crystal, space group, system, theory, remark, result
2H-zinc(II) sulfide, -, "under biaxial strain of +2% in the (0001) plane, other dimensions fixed", DFT-r2SCAN, -, E(ε) − E(0) 8.214 meV atom⁻¹; mean biaxial stress (tension positive) 3.431 GPa
RuRh2CoAl4, P4mm, -, DFT-r2SCAN, -, density of states within about 0.2 eV of the Fermi energy 0.265 states/eV per atom
Ga2Al3Sb5, Cm, -1.5% biaxial strain in the (001) plane, HSE06@PBE, -, calculated VBM–CBM gap 1.23 eV
ZrMoN2, P-6m2, +1% biaxial strain in the (10-10) plane, DFT-PBEsol, -, cell volume per atom 10.8 A^3/atom
WMoSe4, P-6m2, (0001)-plane biaxial strain: +0.75%, GFN1-xTB (tight binding), without LO-TO splitting, highest phonon wavenumber at q = 0 (without LO–TO splitting) 302 cm-1
Ga4PAs2Sb, P3m1, -, DFT-PBEsol, -, ΔHf -0.23 eV atom⁻¹
SnAl4, R-3m, -, PBE+D3(BJ), doubtful: it includes the strain energy of another functional's geometry, ΔHf 0.15 eV atom⁻¹
Sr4Co5As5, Cmcm, -, DFT-PBE, -, maximum spin magnetic moment on a single atom 1.330 Bohr magnetons
Ti3C2Al, P6_3/mmc, -, DFT-r2SCAN, -, density of states within about 0.4 eV of the Fermi energy 0.294 states/eV per atom
CuIn, P4/mmm, P4/mmm before relaxation, DFT-PBEsol, -, calculated VBM–CBM gap 0.00 eV
TaNb3C4, Pmmm, -1.5% uniaxial strain along [001], DFT-r2SCAN, doubtful, E(ε) − E(0) 3.738 meV atom⁻¹
Al4TeSe2S, -, two-dimensional crystal, WC, -, average electron effective mass 0.42 m₀
Ni3Ga2Sn2, Cm, +2% axial strain in the [100] direction, DFT (LDA), -, density of states within about 0.2 eV of the Fermi energy 0.445 states/eV per atom; E(ε) − E(0) 1.924 meV atom⁻¹; σ_uniaxial (tensile > 0) 2.307 GPa
BaInO2I, Cmcm, -, DFT-PBEsol, -, theoretical density 5.425 g/cm^3; mean NN distance 2.428 Å; a-axis lattice constant 6.310 Å; b 13.06 Å; c 6.105 Å; avg. NN distance at the In site (4 neighbors) 2.106 Å
NbTi2MoN4, P4/mmm, at 4 GPa, DFT-PBEsol, -, volume strain εV -1.217 %
Pb2HfSnO6, P4/mmm, -, MACE-MPA-0 (machine-learned potential), without LO-TO splitting, highest phonon wavenumber at q = 0 (without LO–TO splitting) 716 cm-1
CaCuAlSb2, P3m1, -, vdW-DF-C09, -, cell volume per atom 25.6 A^3/atom
zirconium germanate (ZrGeO4), P-4m2, at 6 GPa, DFT (LDA), doubtful, directionally averaged hole effective mass (harmonic mean) 1.456 m₀
CoMnV2O7, C2, +3% axial strain in the [010] direction, rev-vdW-DF2, -, density of states within about 0.4 eV of the Fermi energy 0.480 states/eV per atom; near-EF spin polarization -42.73 %; maximum spin magnetic moment on a single atom 4.101 Bohr magnetons
Si2GeN4, P1, +1% axial strain in the [010] direction, DFT-PBEsol, -, E(ε) − E(0) 0.986 meV atom⁻¹; σ_uniaxial (tensile > 0) 2.848 GPa
Sr4AlVO8, C2/m, -, DFT-PBE, doubtful, average electron effective mass 1.63 m₀
sulvanite-type copper niobium sulfide, -, -, DFT-PBE, -, ΔHf -0.62 eV atom⁻¹
Ti2HfMoSi4, Pmm2, at 2 GPa, DFT-PBEsol, doubtful, density of states within about 0.2 eV of the Fermi energy 0.636 states/eV per atom
Ag2TlSe2, I4/mmm, -, DFT-PBEsol, -, density of states within about 0.2 eV of the Fermi energy 0.665 states/eV per atom
SnSiGe2, P-4m2, -, DFT-PBEsol, "doubtful: differences from other cells or methods may come from unequal k-meshes, smearings or other settings", arithmetic mean of the Voigt and Reuss shear moduli 40.11 GPa; Hill Young's modulus EH 99.50 GPa; elastic modulus C11 121.7 GPa; elastic modulus C12 26.08 GPa; elastic modulus C13 43.74 GPa; elastic modulus C33 104.0 GPa
Ge2ZrHfO6, Pmm2, -, DFT-PBEsol, -, calculated VBM–CBM gap 1.38 eV
Cd2SeTe, P3m1, (0001)-plane biaxial strain: -1.5%, bond-order (force field), -, E(ε) − E(0) 2.809 meV atom⁻¹; mean biaxial stress (tension positive) -1.084 GPa
GaCl2, Pnna, -1.5% biaxial strain in the (001) plane, DFT-PBE, -, average electron effective mass 0.93 m₀
B2 cobalt aluminide, -, "under uniaxial strain of +2% in the [111] direction, other dimensions fixed", EAM (force field), without LO-TO splitting, highest phonon wavenumber at q = 0 (without LO–TO splitting) 369 cm-1
W3MoS4Se4, Pm, -1.5% axial strain in the [010] direction, GFN1-xTB (tight binding), -, cell volume per atom 17.8 A^3/atom
Ge3Sn, P-4m2, -, PET-MAD-S 1.6 (machine-learned potential), -, ΔHf 0.04 eV atom⁻¹
W4S5Se3, P3m1, -, DFT (LDA), -, average electron effective mass 0.60 m₀